monoclinic Zn<sub>2</sub>Te<sub>3</sub>O<sub>8</sub> (C2/c), (001) face, 17.3 Å film by GGA-PBEsol => surface energy per unit area 0.41 J/m²
trigonal ordered Mg<sub>0.5</sub>Zn<sub>0.5</sub>Te (P3m1), (11-20) face, 6.7 Å film by PW91 => conduction band minimum below the vacuum level 3.34 eV
IrCu (P-6m2) by GGA-PBE (remark: doubtful: it includes the strain energy of another functional's geometry) => ΔH<sub>f</sub> 0.15 eV/atom
monoclinic CoPt<sub>2</sub>Ni (P2/m), Va<sub>Pt</sub><sup>×</sup> center (site 1 of 2), 32-atom cell by GGA-PBEsol => mean outward NN displacement Δr around the defect -0.054 angstrom, maximum host-atom displacement Δr<sub>max</sub> 0.067 angstrom
B1 PbS, O<sub>i</sub><sup>×</sup> center, 32-atom cell, Pb-rich by GGA-PBE => E<sub>f</sub> -0.24 eV
VSiC2 (P3m1), (11-20) surface, 4.7 Å film by GGA-PBEsol => surface energy per unit area 2.45 J/m²
orthorhombic Nb<sub>2</sub>CuAl (Pmmm), Nb<sub>Cu</sub><sup>×</sup> center, 32-atom cell, from the pure elements by MACE-MPA-0 (machine-learned potential) => E<sub>f</sub> 0.40 eV
rhombohedral CdScInO<sub>4</sub> (R3m), (11-20) face, 3.5 Å film by HSE06+D3(BJ) => conduction band minimum below the vacuum level 3.70 eV
tetragonal RuNiSi<sub>2</sub> (P4/mmm), (110) face, 6.2 Å film by SevenNet-l3i5 (machine-learned potential) => surface energy per unit area 1.13 J/m²
hexagonal WS<sub>2</sub> (P6<sub>3</sub>/mmc), nanosheet, 1 layer by rev-vdW-DF2 => electron band mass 0.31 m₀
orthorhombic HfTiN (Cmmm), Pb<sub>Hf</sub> center, 12.5% Pb by LAK => DOS within ~0.4 eV of E<sub>F</sub> 0.458 states/eV per atom
TiCrC2 (R-3m), neutral Cr vacancy, 28-atom cell, from the pure elements by rSCAN (remark: doubtful: it includes the strain energy of another functional's geometry) => E<sub>f</sub> 4.53 eV